Computed values

The (10-17) facet of Bi₂GeTe₄ (#160) was studied in r²SCAN+D4 (remark: may be polar), where its surface energy σ equals 0.39 J m-2. Within r2SCAN, the (100) facet of Rb₈Na₁₆Sb₇PSe₃₂ (#121) is found to have a surface energy σ of 0.26 J m-2. The (2-10) surface of Zr15VO32 (P1) was studied in r2SCAN, where its surface energy σ equals 1.22 J m-2. Within r2SCAN, the (4-1-32) facet of Ca₁₃Au₇ (#148) is found to have a surface energy σ of 0.43 J m-2. The (02-1) facet of Cu₅Au₄Al (#2) was studied in r2SCAN, where its surface energy σ equals 1.15 J m-2. Within r2SCAN, the (012) surface of FeRh4Si2 (Pnma) is found to have a surface energy σ of 2.26 J m-2. Within r2SCAN, the (110) facet of ordered MgGa₁.₈₇₅Al₀.₁₂₅SiAs₄ (#82) is found to have a surface energy σ of 0.72 J m-2. Within r2SCAN, the (111) surface of PdV47N24 (Cm) is found to have a surface energy σ of 2.81 J m-2. Within r2SCAN, the (102) facet of ordered Cd₀.₅Zn₀.₅GeP₂ (#82) is found to have a surface energy σ of 0.82 J m-2. The (013) surface of inverse spinel NiFe2O4 (Imma) was studied in r²SCAN+U+rVV10, where its surface energy σ equals 1.84 J m-2. Within r2SCAN, the (311) facet of Fe₂NiGa inverse Heusler alloy is found to have a surface energy σ of 2.17 J m-2. The (11-1) facet of Na₄CuTeO₆ (#15) was studied in r2SCAN, where its surface energy σ equals 0.73 J m-2.